Calculated properties

## YTaN2O in P4mm, No. 99
DFT-PBEsol results
remark: doubtful: it relaxed to a cell whose proportions differ from the given one's by over 8%
formation enthalpy: -2.0 eV atom⁻¹

## Sc2BiSbSe6 in Cm, No. 8
HSE06+D3(BJ) results
remark: doubtful: it includes the strain energy of another functional's geometry
formation enthalpy: -1.1 eV atom⁻¹

## InAl3BSb5 in R3m
r2SCAN+rVV10 results
remark: doubtful: it includes the strain energy of another functional's geometry
formation enthalpy: 0.0 eV atom⁻¹

## MnPtO4 in C2/m
rev-vdW-DF2 results
formation enthalpy: -1.2 eV atom⁻¹

## Hf3Ge3S2Se10 in Cm
rev-vdW-DF2 results
formation enthalpy: -0.7 eV atom⁻¹

## lead cadmium tin selenide Pb2Cd3SnSe6 in P3m1, No. 156
DFT-PBEsol results
formation enthalpy: -0.5 eV atom⁻¹

## RaSrCaFeS6 in F-43m, spins ferromagnetic
optB88-vdW results
remark: doubtful: it includes the strain energy of another functional's geometry
formation enthalpy: -1.3 eV atom⁻¹

## MgBi2O6 in P42/mnm
DFT-PBEsol results
formation enthalpy: -1.4 eV atom⁻¹

## SnPt2S4Se2 in P3m1, No. 156
MS2 results
remark: doubtful: it includes the strain energy of another functional's geometry
formation enthalpy: -0.4 eV atom⁻¹

## TaMoSi2C4 in P3m1, No. 156, P3m1-type order, 10% pairs of dissimilar atoms
OFR2 results
remark: doubtful: it includes the strain energy of another functional's geometry
formation enthalpy: 0.1 eV atom⁻¹

## WSbBi in C2/m, No. 12
optB88-vdW results
remark: doubtful: it includes the strain energy of another functional's geometry
formation enthalpy: 0.3 eV atom⁻¹

## Cr-Co compound Cr8Co in I4/mmm, No. 139
DFT-r2SCAN results
formation enthalpy: 0.3 eV atom⁻¹

## barium lead tantalum oxide BaPbTa2O6 in P4/mmm, No. 123
WC results
remark: doubtful: it includes the strain energy of another functional's geometry
formation enthalpy: -2.5 eV atom⁻¹

## zirconium aluminum germanide ZrAlGe in Cmcm, No. 63
rMS-RPBEl results
formation enthalpy: -0.6 eV atom⁻¹

## Ti12AlSi5C6 in P-62m
PET-OMAD-S (machine-learned potential) results
formation enthalpy: -0.9 eV atom⁻¹

## lacunar spinel Ti4GaS8
PET-OMat-S (machine-learned potential) results
formation enthalpy: -1.3 eV atom⁻¹

## Sc2AsSb in R-3m, No. 166
DFT-PBEsol results
formation enthalpy: -1.2 eV atom⁻¹

## Sc-Pd-Al compound Sc5PdAl4 in P4/mmm, No. 123
vdW-DF2 results
formation enthalpy: -0.6 eV atom⁻¹

## LaNiO4 in P-1
DFT-PBEsol results
formation enthalpy: -1.7 eV atom⁻¹

## ytterbium yttrium oxide YbYO4 in Cm, No. 8
MACE-MPA-0 (machine-learned potential) results
formation enthalpy: -2.7 eV atom⁻¹

## Sc4PAsBi2 in Imma, No. 74, C2/m-type order, 62% pairs of dissimilar atoms
PET-MAD-S 1.6 (machine-learned potential) results
formation enthalpy: -1.2 eV atom⁻¹

## lithium vanadium oxide Li7VO6 in R3, No. 146
DFT-r2SCAN results
formation enthalpy: -2.3 eV atom⁻¹

## Lu4Sc2CoO12 in P1
r2SCAN+rVV10 results
remark: doubtful: it includes the strain energy of another functional's geometry
formation enthalpy: -3.2 eV atom⁻¹

## Ta2NbIr3Ga3 in Amm2
DFT-PBEsol results
formation enthalpy: -0.6 eV atom⁻¹